DFT results

## Al1 As2 B3 P2 in R3m, rhombohedral, selenium incorporated on the arsenic sublattice (3-fold site), substitution level 1/8
rSCAN results
computed HOMO-LUMO gap: 0.000 eV

## In4PAs3 in R3m, neutral As vacancy (site 3 of 3), 32-atom cell
GGA-PBE results
computed HOMO-LUMO gap: 0.000 eV